Calculated properties

BrHInN(010) surface (Pmn21)
functional: HSE06, as a correction to r2SCAN+rVV10
HSE06 ionization potential of the most stable surface: 7.17 eV
electron affinity χ calculated with HSE06: 4.55 eV

SeTeZr3 (I4mm)
functional: r2SCAN+rVV10
bulk modulus B: 66 GPa